Compound  Space group  Case  Method  Remark  Result
HfSn2  Cmcm  -2.25% (001) biaxial strain  MACE-MPA-0 (machine-learned potential)  -  V/N 22.1 Å³ per atom
Ag2MgS4Sn  I-4  -  r²SCAN+D3(BJ)  -  calculated energy band gap 1.29 eV
STe4Zn5  I-4  -  PET-MAD-S 1.6 (machine-learned potential)  -  shear modulus (VRH average) 26.14 GPa; Hill-averaged Young's modulus 66.94 GPa; C11 79.97 GPa; C12 32.86 GPa; C13 39.66 GPa; C33 72.92 GPa
Ga3AlN2As2  P3m1  -  PET-OMat-S (machine-learned potential)  without LO-TO splitting  highest Γ-point phonon frequency 535 cm⁻¹